First-principles data

## Sr4Ni in No. 64
r2SCAN+rVV10 results
Ni-site Vzz: 1.06 ×10²¹ V/m²
EFG asymmetry parameter η at the Ni site: 0.23
magnitude of the Ni quadrupole coupling constant: 4.16 MHz
highest pure quadrupole resonance frequency of nickel: 2.10 MHz

## Cs2TlRhF6 in No. 225
r2SCAN shifted to the HSE06 gap results
direct absorption edge (α = 10 μm⁻¹): 5.60 eV
optical absorption coefficient for vertical transitions at a wavelength of 589 nm: 0.00 per μm
limiting efficiency of a 0.5-micrometre-thick solar cell based on the direct absorption spectrum: 0.0 %